Calculated properties

Crystal, Space group, System, Functional, Remark, Calculated E_g [eV]
TiPBr, #187, -1.5% biaxial strain in the (0001) plane, PBE0, "doubtful: the step to a band edge, which was taken from another method's bands, may not hold here", 1.50
SiC3, P-4m2, -, DFT (PBEsol), -, 1.13
Na2O, Fm-3m, -, GW (G₀W₀@LDA), -, 4.07
BeBrCl, Ima2, "+2% uniaxial strain along [001], other dimensions held", revPBE+D3(BJ), -, 5.99
Ge₂ZrSnO₆, #160, at 9 GPa, DFT (PBEsol), -, 2.33
MgAl₂HfO₆, #44, -, HSE06@PBE, -, 5.72
BaCaHf₂O₆, #38, -, PBE0, -, 6.09
YIn₅N₆, #10, -, LAK, -, 0.85
TiNb₅N₆, #155, -, r2SCAN meta-GGA, -, 0.00
Bi2InGaO6, P-6m2, -, r2SCAN meta-GGA, -, 1.64
W₂Co₃Ni₃, #47, -, DFT (PBEsol), -, 0.00
ordered Sn₀.₃Ge₀.₃Si₀.₄, #44, +1.5% uniaxial strain along [010], DFT-LDA, -, 0.00
CsCNS, Pnma, +0.5% biaxial strain in the (001) plane, HSE06@PBE, -, 5.39
PbSiP₂, #156, -, r2SCAN+rVV10, -, 0.35
Nb₂CN, #166, -0.5% biaxial strain in the (10-10) plane, DFT-LDA, -, 0.00
CuPt-ordered In2PAs, R3m, -, DFT (PBEsol), -, 0.00